cubic PbTiO₃ [#221] by HSEsol → theoretical smallest direct gap 2.662 eV